Computed values

Within DFT (PBEsol), the point defect V_La (q = 0) (next to 6 Te) in La₄PoTe₃ (Pm3̄m, No. 221) (32-atom supercell, referenced to the pure elements) (remark: doubtful) is found to have a formation energy of 1.9 eV.